DFT results

Calculations on monoclinic CSi3O8 (C2/m) with revTPSS yield a calculated energy gap of 3.06 eV.

Experimentally, MgBr2 (P-3m1) has a band gap of 8.2 eV. With HSE06@PBE, we obtain for CdI2-type MgBr2 a calculated energy gap of 5.54 eV.

Calculations on tetragonal HfZr3O8 (I-42m) with GLLB-SC yield a calculated energy gap of 7.31 eV.

With PBEsol, we obtain for monoclinic In4Ga2P3As3 (Cm) a calculated energy gap of 0.17 eV.

With r2SCAN, we obtain for tetragonal In3GaSe4 (I-42m) (+1.5% uniaxial strain along [001]) a calculated energy gap of 0.22 eV.

With PBE, we obtain for monoclinic ScGaAl6N8 (C2/m) a calculated energy gap of 2.66 eV.

With LDA, we obtain for monoclinic Mg2GeSiN4 (Pc) (-1% uniaxial strain along [100]) a calculated energy gap of 3.59 eV.

In experiments on SiC (hexagonal, P63mc), the band gap is 2.86 eV (single crystal). With r2SCAN, we obtain for 14H-SiC (P3m1) a calculated energy gap of 2.18 eV.

With HSE06@PBE, we obtain for beta-ZnP2O6 (+2% uniaxial strain along [100]) a calculated energy gap of 6.83 eV.

With HSE06, we obtain for GaAl2P3 (Imm2) a calculated energy gap of 2.32 eV.

Calculations on trigonal Sc2GaN3 (P-3m1) with HSE06 yield a calculated energy gap of 1.92 eV.

With HSE06@PBE, we obtain for In2GaAlN4 (P3m1) (+1.5% biaxial strain in the (11-20) plane) a calculated energy gap of 1.33 eV.

With r2SCAN, we obtain for orthorhombic YSc2N3 (Immm) (+0.5% uniaxial strain along [100]) a calculated energy gap of 0.41 eV.

Calculations on monoclinic Bi3SbTe6 (Cm) with HSE06@PBE yield a calculated energy gap of 0.43 eV.

Calculations on trigonal GaAl2Sb3 (P3m1) with GW (G₀W₀@PBE) yield a calculated energy gap of 1.06 eV.

With WC, we obtain for orthorhombic HfTi3Si8 (Amm2) (+6.75% shear strain between [100] and [010]) a calculated energy gap of 0.00 eV.